Computed values

formula; space group; case; theory; remark; result
baddeleyite (zirconium(IV) oxide); -; aluminum–hydrogen defect pair (Al_Zr–H_i), charge -1, spin 1/2, about C1 symmetry, nucleus: Zr with 7 O at 2.08 to 2.25 Å, 3.31 Å from the atom with the most spin; r²SCAN on HSE06 geometries; "hardly checked against measurements for such a metal; this charge is never the stable one; the orbital term is left out, and may be large; the isotropic part lacks core polarization; in a test radical the isotropic part was over 25% off the all-electron value"; axial hyperfine parameter b of ⁹¹Zr (defined by A∥ = a + 2b) -4.52 MHz
step BH3* + Cl* → BH2* + HCl* on Rh(211) with a preadsorbed Cl coverage of 5.6 nm⁻²; -; 1.07 nm² cell; r²SCAN+rVV10//rev-vdW-DF2; "not checked against measurements; the slab's lower magnetic state isn't used"; energy of reaction with all species adsorbed separately 0.21 eV
wurtzite gallium mononitride; P6_3mc; aluminum–fluorine defect pair (Al_Ga–F_N), charge +1, spin 1/2, about Cs symmetry, nucleus: N with 4 Ga at 1.91 to 1.97 Å, 3.75 Å from the atom with the most spin, mean of 2 alike; r²SCAN on HSE06 geometries; this charge is never the stable one; "quadrupolar coupling constant CQ for nitrogen-14 0.53 MHz; spin density integrated over the atom's Voronoi cell 0.026 electrons"
oxygen vacancy close to the interface between SiO2 and the polar faces of 4H-SiC (model 3); -; 3.2 Å into the amorphous SiO2 from interface 1, the Si face, (0001), of 4H-SiC against SiO2, at a site bonded to 2 Si; HISS; "one site in one model; a metastable level in HSE06; the same calculation in HSE06 missed its lab check"; E(+2/+1) − EV in terms of the 4H-SiC valence band edge 1.07 eV
N on O's site with added H near the interface of amorphous Al2O3 on amorphous InGaZnO4; -; 0.6 Å into the amorphous InGaZnO4 from interface 2; hybrid DFT (HSE06); "one site in one model; the passivant doesn't stay bonded at the defect; not checked against measurements"; binding energy Eb referenced to an isolated H atom, positive for a bound state, with the defect charge unchanged at +1 3.28 eV
nickel monoaluminide; Pm-3m; rhenium atom occupying a nickel lattice site; DFT (r2SCAN); -; "partial charge on rhenium from Bader analysis -3.80 e; Re site moment, m(Re) 0 μB; defect relaxation volume 6.1 Å3; nearest Re–Al separation 2.53 Å; nearest Re–Ni separation 2.88 Å"
α-cristobalite SiO2(101) with 4.9 single silanols per nm²; -; band of the O-H stretch of weakly hydrogen-bonded OH bonded to Si (one mode per cell) at the reacting site before the step O-SiMe3* + MgCp2 → O-Mg(C5H5)* + Si(C5H5)Me3 (earlier: SiMe3(NMe2) binds at O-H and loses NMe2 as HNMe2), 1.6 nm² cell; DFT-PBEsol; -; avg. bond length (stretching bonds) 0.978 Å
slab of Ge(111) whose top-layer atoms are each capped with one H; -; etch step (*Ge)GeF3 + HF(g) → *GeH + GeF4(g) (HF breaking the last Ge-Ge back bond), 1.25 nm² cell; transition-state theory on RPBE//r²SCAN+rVV10; r2SCAN+rVV10 missed its lab check on barriers; "log10(r/s⁻¹) for barrier crossing per vacant site from the gas at 1 Torr and 25 °C -30.4; log10(r/s⁻¹) for barrier crossing per vacant site from the gas at 1 Torr and 250 °C -16.2; log10(r/s⁻¹) for barrier crossing per vacant site from the gas at 1 Torr and 600 °C -8.6"
Cu; Fm-3m; solute Co on the (111) surface, unreconstructed, with the B step (close-packed, with a triangular microfacet), on the vicinal (332) surface with terraces 11.7 Å wide, one Co per 7.6 Å of step, with Co in place of a top-layer Cu atom in the terrace's middle; LDA on rescaled PBEsol geometries; -; Co site moment, m(Co) 1.1 μB
a-InGaZnO (In:Ga:Zn = 1:2:1); -; "O atom (neighbours Ga at 1.85 Å (which has 4 O), Ga at 1.87 Å (4 O), Zn at 1.94 Å (3 O); 2.62 Å from the defect) at an O vacancy (charge 0; the missing O was bonded to 2 In, 1 Ga and 1 Zn; nearest metals Zn at 1.7 Å, In at 2.1 Å, In at 2.1 Å, Ga at 2.5 Å and In at 3.3 Å), 1 eV broadening, energy scale calibrated to ZnO's measured peak"; LAK with a full core hole on r²SCAN geometries; "such values missed their lab check; a learned potential made the glass"; "O K-edge absorption threshold (taken at a cross-section of 0.25 Mb) 532.44 eV; E_centroid (O K-edge XAS, 528–548 eV) 538.74 eV; location of the 1st of 4 maxima in the O K-edge absorption cross-section 534.6 eV; position of the 2nd of 4 oxygen K-edge absorption peaks 537.2 eV; hν at O K-edge XAS peak 3 of 4 543.5 eV; O K-edge XAS peak position (4th of 4 peaks) 546.3 eV"
a-InGaZnO (In:Ga:Zn = 10:1:1); -; "In atom (bonded to 5 O; to 6 O without the defect; 3.90 Å from the defect) at interstitial H (charge -1; as a hydroxyl; nearest metals In at 2.5 Å, In at 2.7 Å, In at 2.8 Å, Ga at 2.8 Å and Ga at 2.9 Å)"; HSE06 on r²SCAN geometries; "such values missed their lab check, which had only other elements; a learned potential made the glass; it may ionize in a larger cell; metals trap two of the electrons, and in HSE06 such forms are almost never as stable as charge +1"; ¹¹⁵In NMR quadrupolar coupling parameter C_Q -325 MHz
amorphous InGaO_x (In/Ga = 1/2); -; O atom (bonded to 3 Ga at 1.80 to 1.98 Å), defect-free, quenched sample 4; DFT (r2SCAN); "such values missed their lab check; a learned potential made the glass"; "¹⁷O C_Q 4.63 MHz; quadrupolar asymmetry 0.89"
substitutional V on the Ir site in amorphous Ir45Ta55; -; mean over sites; RPBE on r²SCAN geometries; "the same calculation in r2SCAN missed its lab check; a learned potential made the glass; some hops end in hardly any well; only 2 sites gave a value; sites were chosen for an easy hop of the host's atom"; activation energy offset from iridium self-diffusion by vacancy hopping (migration energy difference minus vacancy binding energy) 0.15 eV
gas-phase dissociative electron attachment e⁻ + SbH(tBu)2 → Sb(tBu)2 + H⁻; -; -; CCSD(T)//ωB97X-D3(BJ); not checked against measurements; reaction threshold energy from thermochemistry at 0 K 2.11 eV
N vacancy near the interface of Si3N4 on the polar faces of Al0.25Ga0.75N; -; 3.9 Å into the Al0.25Ga0.75N from interface 1, the metal face, (0001), of Al0.25Ga0.75N against Si3N4, at a site bonded to 4 Ga; hybrid DFT (HSE06); "one site in one model; this method missed its lab check"; isotropic Ga-69 hyperfine coupling constant of the atom with the largest spin density, charge state +2 90.8 MHz
a-InGaZnO (In:Ga:Zn = 1:1:4); -; "O atom (neighbours Zn at 1.89 Å (which has 3 O), Zn at 1.95 Å (4 O), Zn at 1.99 Å (4 O), Zn at 2.19 Å (4 O); 2.89 Å from the defect) at an O vacancy with one H 2.2 Å away (charge 0; as H on metal; the missing O was bonded to 4 Zn; the metals nearest to the vacant site are Zn at 1.5 Å, Zn at 2.3 Å, Zn at 2.9 Å, Zn at 3.1 Å and Zn at 3.2 Å)"; DFT (r2SCAN); "a learned potential made the glass; it may ionize in a larger cell; this form is never the stable one in HSE06"; "s-channel spin population in the atom's projector augmented-wave sphere 0.005 electrons; np↑ − np↓ within the atomic PAW sphere 0.038 electrons"
orthorhombic Hf0.5Zr0.5O2(100) on amorphous SiO2; -; "Hf atom (bonded to 6 O at 1.95 to 2.32 Å; 2.7 Å from the defect's centre; 1.3 Å into the orthorhombic Hf0.5Zr0.5O2 from the interface) at an O vacancy (charge +2; 3.0 Å into the orthorhombic Hf0.5Zr0.5O2 from the interface) in a stack"; PBEsol ΔSCF on HSE06 geometries; "atoms' shifts narrowly missed their lab check; one small model of the interface; the alloy is an ordered stand-in; the frozen core made Hf's shifts 21% too large in test molecules"; "ΔBE Hf 4f vs. the mean reference line in pristine orthorhombic Hf0.5Zr0.5O2 0.16 eV; Hf 4f initial-state shift relative to the mean line in orthorhombic-phase Hf0.5Zr0.5O2 without the defect -0.01 eV; final-state part of the Hf 4f CLS vs. the mean line in the interior of defect-free o-Hf0.5Zr0.5O2 0.17 eV"
2H-tungsten(IV) selenide; P6_3/mmc; phosphorus–rhenium defect pair (P_Se–Re_W), 2H polytype, at the measured lattice, charge 0, Cs symmetry, local vibrational mode: the 2nd highest of 3; hybrid DFT (HSE06); -; ν_harm 342 1/cm
ordered Ga0.75Al0.25P; P-43m; ruthenium interstitial defect, an ordered alloy; hybrid DFT (HSE06); "a lower state may be missing; a charge may not be stable; this method missed its lab check"; lowest stable charge state q -2 e
InAlP2; P-4m2; interstitial C; DD-RSH-CAM; -; "shortest C–P bond length, q = +2 1.74 Å; shortest C–P bond length, q = +1 1.78 Å; shortest C–P bond length, q = 0 1.71 Å; shortest C–P bond length, q = -1 1.77 Å; shortest C–P bond length, q = -2 1.83 Å"
surface reaction MoCl5_ad → MoCl4_ad + Cl_ad on Si-terminated Mo3Si(110) in the presence of 17.7 coadsorbed Mo per nm²; -; 1.35 nm² cell; harmonic transition-state theory on optB88-vdW//rev-vdW-DF2; "the same calculation in rev-vdW-DF2 missed its lab check on clean surfaces' barriers; an adsorbed state may be short-lived; it may split as it lands; may be too fast, as any rise to the separated fragments isn't counted; a reactant or product has no intact minimum; further bonds break past the saddle"; "base-10 logarithm of the forward reaction rate constant in s⁻¹ at 200 °C 12.2; base-10 logarithm of the forward reaction rate constant in s⁻¹ at 300 °C 12.3; base-10 logarithm of the forward reaction rate constant in s⁻¹ at 400 °C 12.4"
gas-phase formation of Ir(CH3)F5 and Ga(CH3)2F from IrF6 and Ga(CH3)3 via ligand exchange; -; -; ωB97X-D3(BJ); -; "length of the reacting Ir–F bond in the first reactant 1.83 Å; first-reactant Mayer bond order for the Ir–F bond that undergoes reaction 0.96; first reactant's Hirshfeld charge on iridium 0.87 e; R_Ga–C (reacting bond in reactant 2) 1.97 Å; MBO of the reacting Ga–C bond in reactant 2 1.03; Hirshfeld atomic charge q(Ga) in the second reactant 0.52 e"
clean β-Si3N4(0001) slab; -; "F atom (bonded to Si; the lower in binding energy of 2 such) of intact adsorbed SiF4, coverage 0.67 per nm²"; r²SCAN ΔSCF on r²SCAN+rVV10 geometries; "not checked against measurements; the surface is metastable, as it has a lower form; partly dissociated, with a bond stretched by over 18%; at best metastable, as a reacted form is lower"; "F 1s core-level shift (CLS) from the line of F bound to Si in gas-phase SiF4 -1.58 eV; initial-state contribution to the F 1s core-level shift relative to F bonded to Si in gas-phase SiF4 -0.07 eV; final-state contribution to the F 1s core-level shift relative to F bonded to Si in gas-phase SiF4 -1.51 eV"
a-InGaZnO (In:Ga:Zn = 3:1:1); -; "O atom (bonded to 2 In and 1 Ga; 3.52 Å from the defect) at interstitial H (charge -1; as a hydroxyl; nearest metals Zn at 2.3 Å, In at 2.4 Å, In at 2.5 Å, In at 3.0 Å and In at 3.2 Å)"; DFT (r2SCAN); "not checked against measurements; a learned potential made the glass; it may ionize in a larger cell; metals trap two of the electrons, and in HSE06 such forms are almost never as stable as charge +1; without the cell's charged background, about 0.2 eV higher per unit of positive charge; with the core hole its sign may differ"; "O 1s BE shift (initial state only) vs. mean O BE of the defect-free film -0.48 eV; O 1s BE shift (initial state only, same atom, defective minus pristine) -0.37 eV"